Computed values

When bismuth scandium oxide (BiScO3) (space group No. 99) is calculated with DFT-HSE06, the computed minimum direct energy gap is 3.526 eV.